| crystal | space group | case | method | remark | mean phonon-defect scattering rate (0.5 THz) [ns⁻¹] | mean phonon-defect scattering rate (1 THz) [ns⁻¹] | mean phonon-defect scattering rate (1.5 THz) [ns⁻¹] | mean phonon-defect scattering rate (2 THz) [ns⁻¹] | mean phonon-defect scattering rate (3 THz) [ns⁻¹] | mean phonon-defect scattering rate (4 THz) [ns⁻¹] |
|---|---|---|---|---|---|---|---|---|---|---|
| diamond-cubic Ge | Fd-3m | interstitial As, charge -1, no free-carrier scattering, 1e20 defects/cm³ | PBEsol (partly with r2SCAN force constants) + T-matrix and Boltzmann transport | the same calculation in r2SCAN missed its lab check on dopants that give free carriers; from a small supercell, whose images affect the defect strongly; the host's gap nearly or wholly closes in this functional | 0.21 | 6.3 | 100 | 110 | 100 | 20 |